SnGeSiO₆ (P2) by rigid-ion Morse (force field) -> lowest optical phonon at the zone centre (negative if imaginary) -38.44 cm⁻¹
InAlN₂ (P4/mmm) by PBEsol -> lowest optical phonon at the zone centre (negative if imaginary) -100.4 cm⁻¹
Sn₂CGe (P3m1) by SevenNet-0 (machine-learned potential) (remark: doubtful: it relaxed to a cell whose proportions differ from the given one's by over 8%) -> lowest optical phonon at the zone centre (negative if imaginary) 57.20 cm⁻¹
Mg2HgSeTe2 (I-4m2), +1.2% biaxial strain in the (001) plane by PBEsol -> lowest optical phonon at the zone centre (negative if imaginary) 29.98 cm⁻¹
CuPt-ordered Ga2PAs (R3m), +3% uniaxial strain along [0001], other dimensions held by MACE-MPA-0 (machine-learned potential) -> lowest optical phonon at the zone centre (negative if imaginary) 75.30 cm⁻¹
YScTi₂O₆ (P2₁/c) by MACE-MPA-0 (machine-learned potential) -> lowest optical phonon at the zone centre (negative if imaginary) -66.68 cm⁻¹
Hf2TiSiO8 (I-4m2), +1.2% shear strain between [110] and [001] by PBEsol -> lowest optical phonon at the zone centre (negative if imaginary) 112.1 cm⁻¹, mean electronic relative permittivity 4.508, long-wavelength refractive index (mean over directions) 2.123
rutile-type CoF₂, +1.6% biaxial strain in the (001) plane by SevenNet-l3i5 (machine-learned potential) -> lowest optical phonon at the zone centre (negative if imaginary) 69.89 cm⁻¹
1T-TaSe₂ (P3̄m1), -2% biaxial strain in the (0001) plane by r2SCAN+rVV10 -> lowest optical phonon at the zone centre (negative if imaginary) 153.6 cm⁻¹
Cs2TiCl6 (Fm-3m) by PET-OMat-S+D3(BJ) (machine-learned potential) -> lowest optical phonon at the zone centre (negative if imaginary) 50.74 cm⁻¹
Zr₂NbWC₄ (C2/m) by PET-OMat-S (machine-learned potential) -> lowest optical phonon at the zone centre (negative if imaginary) 95.77 cm⁻¹
Ru, +2.25% biaxial strain in the (0001) plane, other dimensions held by EAM (force field) -> lowest optical phonon at the zone centre (negative if imaginary) 192.8 cm⁻¹
YPb₂NbO₆ (Amm2) by MACE-MPA-0 (machine-learned potential) -> lowest optical phonon at the zone centre (negative if imaginary) 44.32 cm⁻¹
SrCrO₄ (I4₁/amd) by MACE-MPA-0 (machine-learned potential) -> lowest optical phonon at the zone centre (negative if imaginary) 89.11 cm⁻¹
WC-type MoP, -3% uniaxial strain along [11-20] by MACE-MPA-0 (machine-learned potential) -> lowest optical phonon at the zone centre (negative if imaginary) 207.1 cm⁻¹
TiW (Cmmm), +2% biaxial strain in the (010) plane by PET-OMAD-S (machine-learned potential) -> lowest optical phonon at the zone centre (negative if imaginary) 122.1 cm⁻¹
CsCl-type TiFe, +3.6% biaxial strain in the (001) plane, other dimensions held by PBEsol -> lowest optical phonon at the zone centre (negative if imaginary) 212.1 cm⁻¹
ScAlN₂ (R3̄m) by PBEsol -> lowest optical phonon at the zone centre (negative if imaginary) 217.2 cm⁻¹, mean electronic relative permittivity 8.106
AlBN₂ (P3m1), -3.6% biaxial strain in the (0001) plane, other dimensions held by PBE -> lowest optical phonon at the zone centre (negative if imaginary) 300.3 cm⁻¹, mean electronic relative permittivity 4.892
fluorite-type PtAl₂ (Fm3̄m), -1% biaxial strain in the (001) plane by PBEsol -> lowest optical phonon at the zone centre (negative if imaginary) 244.4 cm⁻¹
Ga₂AlAsSb₂ (P3m1) by r2SCAN -> lowest optical phonon at the zone centre (negative if imaginary) 45.94 cm⁻¹
ReGe₂ (I4/mmm) by optB86b-vdW -> lowest optical phonon at the zone centre (negative if imaginary) 143.1 cm⁻¹
Pb2ZrTiO6 (P4mm), +1.2% biaxial strain in the (001) plane by PET-OMat-S (machine-learned potential) -> lowest optical phonon at the zone centre (negative if imaginary) -60.97 cm⁻¹
Cu4ICl3 (P-43m), -3% biaxial strain in the (111) plane, other dimensions held by r2SCAN (remark: doubtful: the differences between the cells may be largely numerical noise or rounding) -> lowest optical phonon at the zone centre (negative if imaginary) -49.77 cm⁻¹
RbKAu2 (Fm-3m), at 4 GPa by PBE -> lowest optical phonon at the zone centre (negative if imaginary) 41.31 cm⁻¹
ScCl₃ (R3̄), +4.5% biaxial strain in the (0001) plane by LDA -> lowest optical phonon at the zone centre (negative if imaginary) 81.37 cm⁻¹
Ni₅Co₃Al₈ (Pmmm) by SevenNet-l3i5 (machine-learned potential) -> lowest optical phonon at the zone centre (negative if imaginary) 92.42 cm⁻¹
InSbSe₂Te, two-dimensional (2D) nanosheet, on the lattice of BiSbSe2Te by PET-OMat-S+D3(BJ) (machine-learned potential) -> lowest optical phonon at the zone centre (negative if imaginary) 25.95 cm⁻¹
CaMg₂Bi₂ (P3̄m1), +1% biaxial strain in the (0001) plane, other dimensions held by PBEsol -> lowest optical phonon at the zone centre (negative if imaginary) 55.86 cm⁻¹
In₃Sn (Pmmn) by MACE-MPA-0 (machine-learned potential) -> lowest optical phonon at the zone centre (negative if imaginary) 18.92 cm⁻¹
HgZnS₂ (P6₃mc), +2.4% uniaxial strain along [11-20] by WC -> lowest optical phonon at the zone centre (negative if imaginary) 20.47 cm⁻¹
FeCuSi₂ (Pmn2₁) by PET-OMat-S (machine-learned potential) (remark: doubtful: it relaxed to a cell whose proportions differ from the given one's by over 8%) -> lowest optical phonon at the zone centre (negative if imaginary) 126.2 cm⁻¹